Calculated properties

GaCo3, (100) thin film, approx. thickness 7 Å, Al instead of the outermost Ga
functional: DFT-r2SCAN
magnetic moment: 1.26 μ_B/atom

Nb3V3GeSi2 in P-62m
functional: DFT-r2SCAN
magnetic moment: 0.42 μ_B/atom

tetragonal SnVTi2 in P4/mmm, (110) slab, t_film = 4.7 Å
functional: PBEsol+SOC
magnetic moment: 0.59 μ_B/atom

orthorhombic Fe3MgO5 in Cmcm
functional: DFT-PBEsol
remark: not the ground state
magnetic moment: 1.11 μ_B/atom

monoclinic NiPdPt2Fe2 in Cm, (010) slab, t_film = 3.8 Å
functional: DFT-r2SCAN
magnetic moment: 1.50 μ_B/atom

rhombohedral Ni4Pd2Co in R3m
functional: DFT-PBEsol
magnetic moment: 0.70 μ_B/atom

Ta4VS8 in Cm
functional: AM05
magnetic moment: 0.19 μ_B/atom

LiTl2TiCl6 in R-3
functional: r2SCAN+rVV10
magnetic moment: 0.10 μ_B/atom

monoclinic NiY2F8 in C2/m, (110) slab, t_film = 11.0 Å
functional: DFT-HSE06
magnetic moment: 0.18 μ_B/atom

ZrCo2P2 in I4/mmm, (100) surface, 7.3 Å film
functional: DFT-r2SCAN
magnetic moment: 0.15 μ_B/atom

cubic Co6BSn2 in Fm-3m
functional: DFT-r2SCAN
magnetic moment: 0.40 μ_B/atom

tetragonal Al5Co4Mn in P4/mmm
functional: DFT-r2SCAN
remark: doubtful
magnetic moment: 0.19 μ_B/atom